First-principles data

formula; space group; method; volume [Å³ per atom]
MnRhBe2; Fm-3m; r2SCAN; 11